Si: silicon with 1 C, 1 O and 1 H added, in charge state −1, structure 2fc93e by PBEsol -> energy from the start -0.70 eV
HfO2: polar orthorhombic HfO2 with 1 Al added, and 1 Hf and 2 O removed, in charge state +1, structure 17bbc5 by PBEsol -> energy from the start -0.16 eV
SiC: 4H-SiC with 1 C, 1 N and 1 O added, and 2 Si removed, structure 2b5a32 by PBEsol -> energy from the start -14.75 eV